First-principles data

Formula & System & Functional & Remark & Result \\
\hline
initially bare Al(111), then modified (added Cl: 10.9 per nm²) & recoil ejection of AlCl2 from the surface, kick along the outward normal to the group AlCl2 as a whole, which has 2 Al-Cl bonds to the surface and whose Al lies 1.96 Å below the highest atom, 0.83 nm² cell at 0 K, one trajectory after a recoil of 3.154 eV & r2SCAN molecular dynamics & - & angle of its flight from the normal (as the AlCl3 comes clear) 29 degrees; kinetic energy of its lateral motion (as the AlCl3 comes clear) 0.03 eV; kinetic energy of its rotation and vibration (as the AlCl3 comes clear) 0.22 eV; kinetic energy of the slab (as the AlCl3 comes clear) 0.63 eV; largest displacement in the slab (as the AlCl3 comes clear) 1.31 Å \\
rearranged form of bare monoclinic HfO2(001), then modified (O replaced by 2 F: 0.9 per nm²) & recoil ejection of HfF from the surface, kick along the outward normal to the group HfF as a whole with ligands that it shared with its neighbours, which has 6 Hf-O and 1 F-Hf bonds to the surface and whose Hf lies 1.42 Å below the highest atom, 1.06 nm² cell at 0 K, one trajectory after a recoil of 23.85 eV & r2SCAN molecular dynamics & - & angle of its flight from the normal (as the HfFO2 comes clear) 56 degrees; kinetic energy of its lateral motion (as the HfFO2 comes clear) 1.56 eV; kinetic energy of its rotation and vibration (as the HfFO2 comes clear) 0.62 eV; kinetic energy of the slab (as the HfFO2 comes clear) 3.38 eV; largest displacement in the slab (as the HfFO2 comes clear) 1.19 Å \\
reconstructed OH-terminated amorphous InGaZnO$_4$ surface with 5.2 HF/nm² added & recoil ejection of Zn(OH2) from the surface, Zn(OH$_2$) given 14.45 eV along the outward surface normal as one unit, bound to the surface by 2 Zn-O and 2 Zn-F bonds, Zn 2.09 Å beneath the top atom, 1.16 nm² cell, T = 0 K, one MD run & r2SCAN molecular dynamics & may be off, as the trajectory didn't conserve energy well; a learned potential made the glass & angle of its flight from the normal (as the ZnF(OH2) comes clear) 28 degrees; kinetic energy of its lateral motion (as the ZnF(OH2) comes clear) 0.16 eV; kinetic energy of its rotation and vibration (as the ZnF(OH2) comes clear) 1.77 eV; kinetic energy of the slab (as the ZnF(OH2) comes clear) 1.90 eV; largest displacement in the slab (as the ZnF(OH2) comes clear) 2.09 Å \\
initially bare β-Si3N4(10-10), then modified (2 N replaced by 3 O: 6.0 per nm²) & recoil ejection of SiO3 from the surface, kick along the outward normal to the group SiO3 as a whole with ligands that it shared with its neighbours, which has 1 Si-O and 3 O-Si bonds to the surface and whose Si lies 2.42 Å below the highest atom, 1.32 nm² cell at 0 K, one trajectory after a recoil of 29.67 eV & r2SCAN molecular dynamics & - & angle of its flight from the normal (as the SiO comes clear) 59 degrees; kinetic energy of its lateral motion (as the SiO comes clear) 1.56 eV; kinetic energy of its rotation and vibration (as the SiO comes clear) 0.62 eV; kinetic energy of the slab (as the SiO comes clear) 4.94 eV; largest displacement in the slab (as the SiO comes clear) 3.47 Å \\
chlorine-modified wurtzite ZnO(10$\bar{1}$0) (formerly bare, O substituted by 2 Cl, 4.5 per nm²) & recoil ejection of ZnCl from the surface, single trajectory, E$_{recoil}$ = 9.182 eV, ZnCl with its bridging ligands kicked collectively along the outward normal, 1 Zn–O + 2 Zn–Cl + 1 Cl–Zn bonds to the surface, Zn depth 1.23 Å below the top atom, cell area 1.34 nm², 0 K & r2SCAN molecular dynamics & may be off, as the trajectory didn't conserve energy well & angle of its flight from the normal (as the Zn2Cl4 comes clear) 45 degrees; kinetic energy of its lateral motion (as the Zn2Cl4 comes clear) 0.44 eV; kinetic energy of its rotation and vibration (as the Zn2Cl4 comes clear) 3.09 eV; kinetic energy of the slab (as the Zn2Cl4 comes clear) 1.29 eV; largest displacement in the slab (as the Zn2Cl4 comes clear) 1.50 Å \\